{"formula": "CoH2Ni", "sg": "P4/mmm", "xc": "AM05", "remark": "doubtful: it includes the strain energy of another functional's geometry", "energy of mixing from NiH and CoH in the Fm-3m structure [meV/atom]": 41.58}